Calculated properties

Calculations on an In atom (bonded to 6 O; 3.54 Å from the defect) at interstitial H (charge +1; as a hydroxyl; nearest metals Zn at 2.4 Å, In at 2.5 Å, In at 2.6 Å, In at 2.7 Å and In at 2.7 Å) in amorphous indium gallium zinc oxide with an atomic ratio of In:Ga:Zn = 4:1:1 with HSE06 on r2SCAN geometries (remark: such values missed their lab check, which had only other elements; a learned potential made the glass; the sign means little, as η is near 1) yield a ¹¹⁵In quadrupolar coupling constant C_Q of -83 MHz.

Calculations on an In atom (neighbours O at 2.07, 2.14, 2.17 and 2.30 Å; H at 1.82 Å; nearest metal Ga at 2.96 Å; 1.82 Å from the defect) at an O vacancy holding one H (charge +1; as H on metal; the missing O was bonded to 2 In and 1 Ga; nearest metals In at 2.1 Å, In at 2.2 Å, Ga at 2.9 Å, Zn at 3.8 Å and Zn at 4.1 Å) in amorphous InGaZnO4 of low density (5.53 g/cm³) with HSE06 on r2SCAN geometries (remark: such values missed their lab check, which had only other elements; a learned potential made the glass) yield a ¹¹⁵In quadrupolar coupling constant C_Q of 304 MHz and an EFG asymmetry parameter η of 0.06.